DFT results

When a (110)-oriented surface of potassium chromium hydride (K3CrH6) [Fm-3m] (film thickness 8.9 Å) is calculated with hybrid DFT (HSE06), the largest atomic spin magnetic moment is 2.410 μ_B.
We ran MS1 on indium tantalum vanadium oxide (In6TaVO8) [Pmm2] and found that its calculated VBM–CBM gap is 1.32 eV.
We ran DFT (PBEsol) on intermetallic Au2Pd3Sn2 [C2/m] and found that its formation energy is -0.36 eV per atom.
When a (100) film of LaAg2Zn2 (about 8 Å thick (on the ordered crystal's own axes)) is calculated with DFT (PBEsol), the density of states within about 0.2 eV of the Fermi energy is 0.615 states/eV per atom.
We ran DFT (r2SCAN) on intermetallic Ti4Pt3 [R-3] and found that its unit cell dimension a is 12.03 Å and its unit-cell edge length c is 5.307 Å.
When ordered Mg0.75Cd0.25B2 [P6/mmm] is calculated with DFT (r2SCAN), the formation energy is 0.00 eV per atom.
When intermetallic Pt2PdNi4 [R3m] is calculated with EAM (force field), the G_Hill is 56.51 GPa, the isotropic Young's modulus in the Voigt–Reuss–Hill (VRH) scheme is 152.7 GPa, the elastic stiffness constant C11 is 255.7 GPa, the elastic stiffness constant C12 is 134.0 GPa, the elastic stiffness constant C13 is 119.1 GPa and the elastic stiffness constant C33 is 281.0 GPa.
We ran HSE12 on a (010)-oriented surface of potassium sodium phosphide (KNa2P) [Pmmn] (film thickness 12.8 Å) and found that its EA is 1.86 eV.
When Bi4SeTe5 [C2/m] is calculated with DFT (PBEsol), the G_Hill is 15.44 GPa, the isotropic Young's modulus in the Voigt–Reuss–Hill (VRH) scheme is 38.97 GPa, the Poisson's ratio from the Hill-averaged bulk and shear moduli is 0.262, the longitudinal wave velocity of the polycrystalline aggregate is 2.515 km s⁻¹, the speed of sound (shear waves, polycrystal) is 1.428 km s⁻¹ and the Debye temperature ΘD from the average sound velocity is 145.8 K.
When intermetallic V15Ru [Pm-3m] is calculated with DFT-LDA, the density of states within about 0.4 eV of the Fermi energy is 1.470 states/eV per atom.
When neutral silicon on the aluminum site (Si_Al) in lanthanum palladium aluminum silicide (La3PdAl3Si2) [P31m] (27-atom supercell) is calculated with HISS, the density of states within about 0.4 eV of the Fermi energy is 0.323 states/eV per atom.
We ran HSE06+D3 on a sheet of Hf3Zr2Se10 [C2/m] (2 layers) and found that its calculated VBM–CBM gap is 1.15 eV.
We ran PBEsol+DMFT on a (10-10)-oriented surface of intermetallic Sc3Ir2Co [P-3m1] (film thickness 3.9 Å) and found that its largest long-lived d-shell local moment in the paramagnetic state is 0.187 μ_B, its maximum short-time (τ = 0) d-shell moment is 1.430 μ_B and its quasiparticle mass renormalisation is 1.115.
When a neutral vacancy on the lanthanum sublattice (V_La) in intermetallic CaMgLaAg [P4mm] (32-atom host supercell, chemical potentials taken from the elemental phases) is calculated with PET-OMat-S (machine-learned potential), the formation energy is 1.39 eV.
We ran DFT (PBEsol) on a (110)-oriented surface of intermetallic MnAgAl2 [P4/mmm] (film thickness 9.8 Å) (remark: doubtful) and found that its density of states within about 0.2 eV of the Fermi energy is 0.424 states/eV per atom and its DOS spin polarization near EF is -14.02 %.
When a nickel substitutional on palladium (Ni_Pd) in niobium palladium silicide (NbPdSi) [Pnma] (1-in-8 replacement) is calculated with PET-OMat-S (machine-learned potential), the substitution energy is 0.08 eV.
We ran DFT-LDA on a (010)-oriented surface of lanthanum iron aluminum carbide (La2Fe2Al2C) [C2/m] (film thickness 6.3 Å) and found that its density of states within about 0.2 eV of the Fermi energy is 1.204 states/eV per atom.
We ran r2SCAN+D4 on the (001) surface of AgAl [Fd-3m] (6.0 Å film) (remark: doubtful) and found that its density of states within about 0.2 eV of the Fermi energy is 0.309 states/eV per atom.
We ran SOGGA on a (111)-oriented surface of intermetallic YbPt3 [Pm-3m] (film thickness 7.0 Å) (remark: doubtful: it includes the strain energy of another functional's geometry) and found that its surface energy is 1.81 J m-2.
We ran DFT (PBEsol) on the (10-11) surface of Fe3GaAl [R-3m] (16.7 Å film) and found that its calculated VBM–CBM gap is 0.00 eV.
When a (10-10)-oriented surface of intermetallic CaAu2AgAl2 [P-3m1] (film thickness 7.7 Å) is calculated with DFT (r2SCAN), the work function Φ is 4.21 eV.
When a manganese substitutional on rhodium (Mn_Rh) in L12 VRh3 (1-in-24 replacement) is calculated with r2SCAN+rVV10, the substitution energy is 0.14 eV.
When a (11-20)-oriented surface of lithium chloride (LiCl) [P6_3/mmc] (film thickness 10.6 Å) is calculated with DFT (r2SCAN), the EA is 1.33 eV.
When a (101)-oriented surface of intermetallic Mg5Au3 [I4/mcm] (film thickness 11.9 Å) is calculated with DFT (PBEsol), the surface energy is 1.01 J m-2.
We ran hybrid DFT (HSE06) on In substituting for Pd (next to 4 Pd, 3 Zn and 4 Zr) in Zr2Pd4ZnAl [P-3m1] (1 in 16) and found that its density of states within about 0.4 eV of the Fermi energy is 0.441 states/eV per atom.
We ran N12 on Sc2PBi [R3m] and found that its density of states within about 0.4 eV of the Fermi energy is 0.705 states/eV per atom.
When a cadmium substitutional on aluminum (Cd_Al) in intermetallic Sc2RuAl3 [P6_3/mmc] (16.7% Cd substitution) is calculated with vdW-DF-cx (remark: doubtful: the average over energy may be far from the value at the Fermi level itself, and can even change the other way), the density of states within about 0.4 eV of the Fermi energy is 0.667 states/eV per atom.
We ran DFT (r2SCAN) on a cadmium substitutional on copper (Cd_Cu) in copper indium iron selenide (Cu2InFeSe4) [I-42m] (1-in-8 replacement) and found that its unit cell dimension a is 5.753 Å, its unit-cell edge length c is 11.30 Å, its average bond length at the dopant site (4 nearest neighbors) is 2.628 Å and its volume change per atom is 2.240 %.
We ran BEEF-vdW on the neutral hafnium self-interstitial (Hf_i) in hafnium tungsten titanium oxide (HfWTi2O8) [C2] (36-atom supercell) and found that its density of states within about 0.4 eV of the Fermi energy is 0.394 states/eV per atom, its DOS spin polarization near EF is 32.56 %, its total magnetic moment per cell is 2.497 μ_B and its largest atomic spin magnetic moment is 0.656 μ_B.
We ran hybrid DFT (HSE06) on an iridium substitutional on vanadium (Ir_V) in inverse trirutile WV2O6 (1-in-8 replacement) and found that its substitution energy is 5.72 eV.
We ran DFT (r2SCAN) on MgHg4Se2S2Te [C2] and found that its average distance from S to its 4 nearest neighbors is 2.549 Å and its average distance from Se to its 4 nearest neighbors is 2.670 Å.
We ran hybrid DFT (HSE06) on In5N2PAs2 [Cm] and found that its density of states within about 0.4 eV of the Fermi energy is 0.066 states/eV per atom.